Compound  Space group  Case  Theory  Remark  Result
Au2Sr2GeSi  P-6m2, #187  -  r2SCAN  -  magnetic moment per atom 0.11 μ_B/atom
lanthanum magnesium silicide (LaMg2Si2)  I4/mmm, #139  -  r2SCAN  -  volume per atom 21.7 Å³/atom
SnGeOF2  C2/m, #12  -  r²SCAN+rVV10  -  ρ 4.88 g/cm^3; decomposition energy (negative if stable) 104 meV atom⁻¹; E_coh 4.36 eV/atom
RbNa3S2O8  P-3m1, #164  -  r²SCAN+rVV10  without LO-TO splitting  highest-frequency Γ mode without LO–TO splitting 1198 cm-1
palladium indium boride (Pd6In2B)  Fm-3m, #225  -  r2SCAN  -  volume per atom 15.1 Å³/atom
Tl3VS4 (thallium vanadium sulfide)  I-43m, #217  -  HSE06 with spin-orbit coupling  -  minimum direct gap minus fundamental gap from HSE06 with spin-orbit coupling 0.11 eV; HSE06 band gap reduction due to spin-orbit coupling 0.15 eV
double perovskite MgBa2TeO6  -  -  r²SCAN+rVV10  -  magnetic moment per atom 0.00 μ_B/atom
calcium indium telluride (CaIn2Te)  I4/mmm, #139  -  r²SCAN+rVV10  -  formation enthalpy -0.70 eV/atom
sodium gallium germanide (Na4GaGe)  P4/nmm, #129  -  r2SCAN  -  ρ 2.18 g/cm^3; decomposition energy (negative if stable) 83 meV atom⁻¹; density of states at the Fermi level 0.29 per eV per atom
PdSb2 (palladium diantimonide)  Pnnm, #58  -  r2SCAN  -  ⟨σ_abs⟩/V over the 700–1350 nm band for a small sphere in H₂O 4.1 μm² per μm³; ⟨σ_abs⟩/V over the 400–700 nm band for a small sphere in H₂O 10.8 μm² per μm³
calcium scandium iridium phosphide (CaScIr5P2)  P4/mmm, #123  wavelength: 450, thickness: 10  PBEsol  -  minimum plasma energy over polarizations 3.50 eV; reflectance R at λ = 450 nm 53 %; plasmonic FOM (−Re ε/Im ε) at 450 nm 0.00; L* 78; a* (CIE 1976 L*a*b*) 1; CIELAB b* 0.00
NbSiAs  P4/nmm, #129  -  rev-vdW-DF2  -  magnetic moment per atom 0.00 μ_B/atom